Calculated properties

YAu2In, (11-20) film, about 9 Å thick (on the ordered crystal's own axes); BEEF-vdW; density of states within about 0.2 eV of the Fermi level: 0.674 states/eV per atom
anticotunnite magnesium silicide, (010) slab, d_slab = 6.3 Å; GGA-PBEsol; density of states within about 0.2 eV of the Fermi level: 0.452 states/eV per atom
MgSn2As2, (11-20) film, about 8 Å thick (on the ordered crystal's own axes), with Pb for the outermost Sn; r2SCAN meta-GGA; ionization potential: 4.52 eV
Ga4Ag8Sr [#2], lithium-for-silver substitution (LiAg) (10-fold site), 1/16 substitution; MACE-MPA-0 (machine-learned potential); substitution energy: -0.50 eV
CoNbP [#62]; r2SCAN+rVV10; volume: 12.5 Å³/atom
SnPb5S5Se [#156], chlorine-for-selenium substitution (ClSe), 1/4 substitution; GGA-PBEsol; calculated gap between filled and empty levels: 0.000 eV
TaW2Mo4 [Cm], (010) surface, 4.7 Å film; HSE12s; density of states within about 0.2 eV of the Fermi level: 0.756 states/eV per atom
Al8Rh7Co [#227], distant pair; optB88-vdW (remark: doubtful: it includes the strain energy of another functional's geometry); interaction energy of the pair (negative for attraction): 0.037 eV
SrMgS2O8 [R-3], F substituting for O (3-fold site), 1 in 24; r2SCAN+D3(BJ)-ATM; net spin moment of the cell: 1 μB; largest spin moment on one atom: 0.161 μB
Fe3Co2Ga [C2/m]; DFT-LDA; magnetic moment: 1.72 μB/atom
FeTlBr4 [#52]; r2SCAN meta-GGA (remark: not the ground state); largest spin moment on one atom: 3.854 μB
Ge2Bi2Se5 [P-3m1], sheet, 1 layer; rev-vdW-DF2; formation energy: -0.29 eV/atom
bcc sodium, cadmium on a lattice site (CdNa), 1/32 substitution; r2SCAN meta-GGA; substitution energy: 0.03 eV
SrPtAgGa2 [Cmme], Au substituting for Ag, 1 in 6; r2SCAN meta-GGA; density of states within about 0.4 eV of the Fermi level: 0.494 states/eV per atom
Ga3Al4N7 [C2/m], Ge substituting for Al (site 2 of 2), 1 in 16; r2SCAN+rVV10; substitution energy: 5.35 eV
Ga3AgAu4La2 [#21]; HSE06 hybrid DFT; density of states within about 0.4 eV of the Fermi level: 0.469 states/eV per atom
Ga4InN5 [#8], aluminum-for-gallium substitution (AlGa) (site 3 of 4), 1/12 substitution; PET-OMat-S (machine-learned potential); substitution energy: -1.83 eV
MgIn8 [I4/mmm]; r2SCAN meta-GGA (remark: doubtful); density of states within about 0.4 eV of the Fermi level: 0.444 states/eV per atom
Bi3SbS2Te4 [#6], sheet, 2-layer slab; PET-OMAD-S+D3(BJ) (machine-learned potential); cleavage energy: 0.72 J/m2
Ni6Pt2Co3FeV4 [#5]; r2SCAN meta-GGA; density of states within about 0.4 eV of the Fermi level: 0.780 states/eV per atom; spin polarisation near the Fermi level: -14.89 %; largest spin moment on one atom: 3.180 μB; energy of mixing from V2Fe2PtNi3 and V2Co2PtNi3 in the I4mm structure: -16.03 meV/atom
TiAl2PbO6 [#15], (001) slab, d_slab = 11.1 Å; HSE06 hybrid DFT; electron affinity: 2.96 eV
hexagonal magnesium diboride, copper-for-magnesium substitution (CuMg), 4.17% Cu-doped; r2SCAN meta-GGA; lattice constant a: 3.066 Å; lattice constant c: 3.497 Å; mean distance from the doped site to its 12 nearest neighbours: 2.478 Å; change in volume per atom: -0.516 %
Ag2CaGeF8 [#65]; GW (G₀W₀@r2SCAN); calculated widest gap near the Fermi level: 5.070 eV; calculated gap between filled and empty levels: 5.070 eV
InPd2Sb [#14]; HSE06 hybrid DFT (remark: doubtful: it includes the strain energy of another functional's geometry); formation energy: -0.65 eV/atom
Zr3S3Se2Te [#8], sheet, 1 ML; DFT-LDA (remark: doubtful: the gap is so narrow that the bands may be crossed or inverted); calculated smallest direct gap: 0.193 eV
Sb2Se2Te [#160], sulfur-for-selenium substitution (SSe) (6-fold site), 1/14 substitution; r2SCAN+D3(BJ)-ATM; substitution energy: -0.05 eV
Mo2WTaGe4Si4 [#44]; DFT-LDA; density of states within about 0.4 eV of the Fermi level: 0.279 states/eV per atom
Nb12Al13Co [P1], middle pair; BEEF-vdW; density of states within about 0.4 eV of the Fermi level: 0.585 states/eV per atom
MgAg3In3, (0001) film, about 11 Å thick (on the ordered crystal's own axes), with Zn for the outermost In; GGA-PBEsol; mean distance to the nearest neighbour: 2.680 Å; height between the outermost atoms: 8.545 Å; distance from a replaced site to the nearest atom of the rest of the film: 2.623 Å
InLa2 [#62]; BLYP (remark: doubtful: it includes the strain energy of another functional's geometry); formation energy: -0.27 eV/atom
Ru2WSi [#123]; GGA-PBEsol; formation energy: -0.40 eV/atom
In2V3HfC2 [#156], titanium-for-vanadium substitution (Ti_V) (site 3 of 3), 1/12 substitution; GGA-PBEsol; density of states within about 0.4 eV of the Fermi level: 0.597 states/eV per atom